At the r2SCAN meta-GGA level, Mo4Ir5Ge (molybdenum iridium germanide) [P2_1/m] shows a density of 15.95 g/cm³, an energy above competing phases of 79 meV/atom, a cohesive energy of 6.47 eV/atom and a states at Fermi level of 0.64 per eV per atom.

At the r²SCAN+DMFT at 600 K with a fixed double counting, paramagnetic level, Sm2MnCo3Si4 (samarium manganese cobalt silicide) [P-4m2] (double counting: fixed, bands: r2scan, kelvin: 600) (remark: 4f levels left out; 4f moments left out) shows a paramagnet's gap by DMFT of 0.0 eV, a lasting local moment by DMFT of 1.86 μB and an instantaneous local moment by DMFT of 2.55 μB.